Simulation summary

* Rh₄CuIn₅(310) surface (P4/m): r²SCAN E_ad (intact H₂, r2SCAN) -0.44 eV
* Pd6AsS (C2), (101) surface: r²SCAN E_ad (intact H₂, r2SCAN) -0.19 eV
* Sr₂LaVO₃N₂(100) surface (P2₁/c): r²SCAN E_ad (intact H₂, r2SCAN) -0.13 eV
* BaIr3O6 (C2/m), (001) surface: r²SCAN E_ad (intact H₂, r2SCAN) -0.17 eV
* La₆SiTe₅(011̄4) surface (P3̄m1): r²SCAN E_ad (intact H₂, r2SCAN) -0.14 eV
* CoNiZnGa5 (Pmn21), (111) surface: r²SCAN E_ad (intact H₂, r2SCAN) -0.89 eV
* YbPdInGa(001) surface (Pnma): r²SCAN E_ad (intact H₂, r2SCAN) -0.13 eV
* NiCu₅SnGe(100) surface (Pm): r²SCAN E_ad (intact H₂, r2SCAN) -0.14 eV
* Sc2BiO (P4/nmm), (001) surface: r²SCAN E_ad (intact H₂, r2SCAN) -0.17 eV
* Co₃CuGa₄(110) surface (Im3̄m): r²SCAN E_ad (intact H₂, r2SCAN) -0.31 eV
* Pd4InAl (Pmn21), (120) surface: r²SCAN E_ad (intact H₂, r2SCAN) -0.27 eV
* PbY₂O₂(105) surface (I4/mmm): r²SCAN E_ad (intact H₂, r2SCAN) -0.12 eV
* Rh₈CdZn₇Sb₈(111) surface (Fm3̄m): r²SCAN E_ad (intact H₂, r2SCAN) -0.45 eV
* CoNi3Ge4 (Pm), (001) surface: r²SCAN E_ad (intact H₂, r2SCAN) -0.14 eV
* Sr2TaN3 (Cmcm), (110) surface: r²SCAN E_ad (intact H₂, r2SCAN) -0.21 eV
* AuInS₂(011̄2) surface (R3̄m): r²SCAN E_ad (intact H₂, r2SCAN) -0.05 eV
* La₃GeTe₂(001) surface (Immm): r²SCAN E_ad (intact H₂, r2SCAN) -0.13 eV
* YNiGe₂(131) surface (Cmcm): r²SCAN E_ad (intact H₂, r2SCAN) -0.40 eV